First-principles data

Task: estimate the r²SCAN result for cubic cobalt monosilicide (No. 198) (B20 structure, in shear on (001) along [110], other stresses relaxed).
Answer: G (small strain) 136 GPa

Task: estimate the DD-PBE0 on HSE06 geometries result for the La_{Zr}-Y_{Zr} associate in baddeleyite (zirconium(IV) oxide) (charge -1, spin 1/2, about C1 symmetry, nucleus: O with 3 Zr at 2.14 to 2.25 Å and 1 La at 2.42 Å, 4.44 Å from the atom with the most spin) (remark: this charge is never the stable one).
Answer: a_iso(¹⁷O) -3.15 MHz, A_dip(¹⁷O) (A∥ = A_iso + 2A_dip) -2.14 MHz, oxygen-17 quadrupole coupling constant (QCC) 0.89 MHz and N↑ − N↓ in the atom's Voronoi cell 0.012 electrons

Task: estimate the rev-vdW-DF2 result for the band of the symmetric Mo-O stretch of O bonded to three Mo (one mode per cell) at the reacting site after the step OMe* → O* + CH3* (earlier: OMe is adsorbed alone) on Mo(110) with no preadsorbed species (1.1 nm² cell) (remark: not checked against measurements; the product may have lower forms).
Answer: out-of-plane IR intensity per cell 3.9 km/mol

Task: estimate the r2SCAN+rVV10 result for P21/c Hf₀.₅Zr₀.₅O₂ with 6.25% of the cations replaced by Ga and 6.25% by P (stress-free, one quasi-random Hf14Zr14Ga2P2O64 cell).
Answer: average low-frequency dielectric constant at constant strain 19.9, smallest eigenvalue of the static ε_r tensor at zero strain change 16.0, intermediate principal static dielectric constant at constant strain 20.5 and highest principal component of the static clamped-strain permittivity 23.2

Q: What does r2SCAN+rVV10 give for the ligand transfer F* + BCl3 → Cl* + BFCl2, which hands Cl to a top Mg atom (originally bonded to 5 F) on MgF₂(110) (1.58 nm² cell) (remark: not checked against measurements)?
A: The energy of the lowest-energy bound state located relative to the separated reactants is -1.24 eV.

Task: estimate the PBE0-D3(BJ)//ωB97X-D3(BJ) result for the protonolysis reaction Hf(CH₃O)(OH)₃(g) + H₂O(g) → Hf(OH)₄(g) + CH₃OH(g) (remark: the same calculation in ωB97M-V missed its lab check on transition metals' reaction enthalpies).
Answer: Δ_rH(298 K) 9.6 kJ/mol

Q: What does r²SCAN give for an O atom (bonded to 2 Ga and 1 Zn; 3.62 Å from the defect) at an O vacancy (charge +2; the missing O was bonded to 3 Ga; nearest metals Ga at 2.6 Å, Ga at 2.7 Å, Ga at 2.8 Å, Ga at 3.0 Å and Ga at 3.4 Å) in Ga-Zn-O in the amorphous phase (Ga:Zn at. ratio 5:1) (remark: such values missed their lab check; a learned potential made the glass)?
A: The oxygen-17 quadrupolar coupling C_Q is 4.67 MHz and the quadrupolar asymmetry parameter η_Q is 0.41.

Q: What does rev-vdW-DF2 on r2SCAN+rVV10 geometries give for the reaction Mg-O + NH3 → Mg-NH2 + H-O of one molecule with one Mg-O bond in amorphous CaMgSi2O6 (at one 1.99 Å bond picked as typical, with the attacked Mg bonded to 5 O, and the leaving O to 1 Si, 1 Mg and 1 Ca at angles of 101° and 114° to the bond) (remark: barely checked against measurements; a learned potential made the glass; other bonds change too; probably about 0.2 eV too low, to judge by coupled cluster on molecules; the search is unsure in glasses with a metal; includes the molecule's move from another atom, where it may react more easily; the product is barely a minimum)?
A: The barrier height from the molecule's lowest-energy configuration adjacent to the bond is 2.00 eV.